Simulation summary

| Compound | Symmetry | Theory | Result |
|---|---|---|---|
| AlGaCu₂Te₄ | I-42m | PET-OMAD-S+D3(BJ) (machine-learned potential) | G_VRH 21.70 GPa; E_VRH 58.14 GPa; single-crystal elastic constant C11 77.54 GPa; single-crystal elastic constant C12 52.08 GPa; single-crystal elastic constant C13 51.50 GPa; single-crystal elastic constant C33 78.16 GPa |
| Ca6AgAuSn4 | I4/mmm | PET-OMat-S (machine-learned potential) | G_VRH 16.39 GPa; E_VRH 42.85 GPa; single-crystal elastic constant C11 56.17 GPa; single-crystal elastic constant C12 17.84 GPa; single-crystal elastic constant C13 32.21 GPa; single-crystal elastic constant C33 61.63 GPa |
| SrAg6F8 | R-3 | PET-MAD-S 1.6 (machine-learned potential) | G_VRH 10.76 GPa; E_VRH 30.51 GPa; single-crystal elastic constant C11 72.07 GPa; single-crystal elastic constant C12 54.45 GPa; single-crystal elastic constant C13 58.39 GPa; single-crystal elastic constant C33 75.95 GPa |
| CoCu₃ | Pmmm | SevenNet-0 (machine-learned potential) | G_VRH 40.17 GPa; E_VRH 110.8 GPa; VRH Poisson's ratio 0.379; polycrystalline P-wave velocity 4.821 km/s; transverse acoustic velocity v_T in polycrystalline form 2.127 km/s; elastic Debye temperature θ_D 315.1 K |